crystal & case & method & remark & pseudocubic short-axis length [Å] & intermediate pseudocubic lattice parameter [Å] & longest pseudocubic lattice constant [Å] \\
\hline
antipolar orthorhombic (Pbca) ZrO2 with Y on 12.5% of the cation sites and compensating vacancies on 3.12% of the O sites & clamped to the polar phase's (111) plane at +2% biaxial strain, in its own lowest orientation, one quasi-random Zr28Y4O62 cell & r²SCAN+rVV10 & not checked against measurements & 5.130 & 5.187 & 5.294 \\
P21/c Hf$_{0.5}$Zr$_{0.5}$O$_{2}$ with 9.38% of the cations replaced by Y and 9.38% by V & fully relaxed, single Hf$_{13}$Zr$_{13}$Y$_{3}$V$_{3}$O$_{64}$ SQS & r²SCAN+rVV10 & not checked against measurements & 5.115 & 5.161 & 5.352 \\
t-ZrO$_{2}$ (space group P42/nmc) co-doped with 3.12% La and 3.12% Sc on cation sites plus 1.56% compensating V_O per O site & fully relaxed, single Zr$_{30}$LaScO$_{63}$ SQS & LDA & not checked against measurements & 5.050 & 5.052 & 5.110 \\
antipolar orthorhombic (Pbca) Hf0.5Zr0.5O2 with Si on 6.25% of the cation sites and uncompensated vacancies on 1.56% of the O sites & stress-free, one quasi-random Hf15Zr15Si2O63 cell & PBEsol & not checked against measurements & 4.991 & 5.045 & 5.190 \\
antipolar Pbca ZrO$_{2}$ co-doped with 3.12% Sc on the cation sublattice and 1.56% H on the anion sublattice & fully relaxed, single Zr$_{31}$ScO$_{63}$H SQS & r²SCAN+rVV10 & not checked against measurements & 5.031 & 5.085 & 5.255 \\
non-polar orthorhombic (Pbcn) HfO2 with Mg on 6.25% of the cation sites and Mo on 6.25% of the cation sites & stress-free, one quasi-random Hf28Mg2Mo2O64 cell & r2SCAN & not checked against measurements & 4.880 & 5.203 & 5.736 \\
Ti-substituted Pca2₁ Hf$_{0.5}$Zr$_{0.5}$O$_{2}$, 12.5% of cation sites & in-plane lattice fixed to the polar phase's (001) plane at -2% biaxial strain, most stable orientation of this phase, one Hf$_{14}$Zr$_{14}$Ti$_{4}$O$_{64}$ special quasirandom structure & r2SCAN & not checked against measurements & 4.909 & 5.161 & 5.285 \\
Si-doped antipolar orthorhombic Pbca Hf$_{0.25}$Zr$_{0.75}$O$_{2}$ with 3.12% of the cation sites occupied by Si & fully relaxed, single Zr$_{24}$Hf$_{7}$SiO$_{64}$ SQS & r²SCAN+rVV10 & not checked against measurements & 5.012 & 5.074 & 5.233 \\
antipolar o-Hf$_{0.75}$Zr$_{0.25}$O$_{2}$ (Pbca) with 3.12% Sr cation substitution compensated by 1.56% vacancies on the O sublattice & fully relaxed, single Hf$_{23}$Zr$_{8}$SrO$_{63}$ SQS & LDA & not checked against measurements & 4.963 & 5.035 & 5.198 \\
tetragonal (P42/nmc) ZrO$_{2}$ doped with Mg on 3.12% of the cation sites, with compensating vacancies on 1.56% and uncompensated vacancies on 1.56% of the O sites & fully relaxed, single Zr$_{31}$MgO$_{62}$ SQS & r²SCAN+rVV10 & not checked against measurements & 5.077 & 5.077 & 5.183 \\
Y-doped orthorhombic Pbcn HfO$_{2}$ with 6.25% of cation sites doped and charge-compensating O vacancies on 1.56% of O sites & in-plane lattice fixed to the polar phase's (111) plane at +3% biaxial strain, most stable orientation of this phase, one Hf$_{30}$Y$_{2}$O$_{63}$ special quasirandom structure & r2SCAN & not checked against measurements & 5.055 & 5.234 & 5.575 \\
antipolar orthorhombic (Pbca) Hf0.25Zr0.75O2 with Si on 6.25% of the cation sites & stress-free, one quasi-random Zr23Hf7Si2O64 cell & r²SCAN+rVV10 & not checked against measurements & 5.005 & 5.072 & 5.209 \\
t-ZrO$_{2}$:Al (P42/nmc) with 12.5% Al on the cation sublattice and 3.12% charge-compensating V_O on the O sublattice & in-plane lattice fixed to the polar phase's (111) plane at -2% biaxial strain, most stable orientation of this phase, one Zr$_{28}$Al$_{4}$O$_{62}$ special quasirandom structure & r2SCAN & not checked against measurements; the tetragonal cell is distorted, and is tetragonal only on average & 5.049 & 5.085 & 5.165 \\
orthorhombic (oIII, Pca2_1) HfO$_{2}$ with 1.56% of its oxygen sites left vacant without charge compensation & epitaxially constrained to the polar phase's 0% biaxially strained (001) plane, in its own most stable orientation, Hf$_{32}$O$_{63}$ cell & LDA & not checked against measurements & 4.976 & 4.987 & 5.181 \\
non-polar orthorhombic (Pbcn) HfO2 with Sn on 6.25% of the cation sites & clamped to the polar phase's (001) plane at +2% biaxial strain, in its own lowest orientation, one quasi-random Hf30Sn2O64 cell & PBEsol & not checked against measurements & 5.117 & 5.339 & 5.521 \\
oxygen-deficient antipolar Pbca Hf$_{0.5}$Zr$_{0.5}$O$_{2}$ with cation fractions of 3.12% Al and 3.12% Gd compensated by vacancies at 1.56% of the oxygen positions & fully relaxed, single Hf$_{15}$Zr$_{15}$AlGdO$_{63}$ SQS & LDA & not checked against measurements & 4.973 & 5.025 & 5.187 \\